Compound	Symmetry	Functional	Volume [Å³/atom]
MgSn3O4	P4mm	MACE-MPA-0+D3(BJ) (machine-learned potential)	17.7